DFT results

Experiment gives SrSi2 (P4332) a bulk modulus of 50.3 GPa (SrSi2 type). GGA-PBEsol predicts that cubic strontium disilicide has a bulk modulus of 63 GPa.